| Formula | Symmetry | Case | Functional | Remark | Result | observed |
|---|---|---|---|---|---|---|
| HfO2 | P42/nmc | (100) surface, 3.6 Å film | rev-vdW-DF2 | - | EA 2.52 eV | HfO2 (phase not stated): electron affinity = 2.5 eV |
| Al5GaSb6 | Pm | - | PBE | doubtful: it includes the strain energy of another functional's geometry | formation energy -0.18 eV atom⁻¹ | - |
| SnSiO4 | P21 | - | LAK | - | calculated band-gap energy 3.16 eV | - |
| BiSb3Te6 | Cm | sheet, 1 layer | PBE+D3(BJ) | - | electron effective mass 0.10 m0 | - |
| Pt2Al3 | P-3m1 | Ga substituting for Al (6-fold site), 1 in 18 | PBE | - | substitution energy 0.71 eV | - |
| ReW2O9 | Cmmm | - | PBE | - | density of electronic states g(E) within roughly 0.4 eV on either side of the Fermi level 0.138 states/eV per atom | - |
| MoMnN2 | P63/mmc | - | LDA | doubtful | spin polarization near the Fermi level -3.70 % | - |
| InGaS3 | C2/m | (001) surface, 21.0 Å film | r2SCAN | - | E_vac − E_VBM 5.83 eV | - |
| BPS3O | P1 | - | PBEsol | - | calculated band-gap energy 2.54 eV | - |
| WZr2Hf2C5 | R-3m | - | r2SCAN | - | density of electronic states g(E) within roughly 0.4 eV on either side of the Fermi level 0.202 states/eV per atom | - |
| GeSb2Te4 | - | sheet | BLYP | doubtful | E_vac − E_VBM 4.20 eV | - |
| manganese pyrovanadate (Mn2V2O7) | C2/m | neutral vacancy on the O sublattice (3-fold site), 33-atom cell, from the pure elements | PBEsol | - | formation energy E_f 4.50 eV | - |